Calculated properties

ordered TaS₀.₅Se₁.₅ [R3m] ((0001)-plane biaxial strain: +1.5%) was studied in PBE+D3(BJ), where its lattice parameter a equals 6.894 Å, its cell length c equals 18.49 Å, its crystal density equals 8.260 g cm⁻³, its mean nearest-neighbour distance equals 2.540 Å, its smallest first-neighbour distance of sulfur equals 2.463 Å and its maximum first-shell bond length around sulfur equals 2.467 Å. Within MACE-MPA-0 (machine-learned potential), BaCaHf₂O₆ [Pmm2] is found to have a lowest zone-center optical phonon frequency (negative if imaginary) of -116.5 cm⁻¹.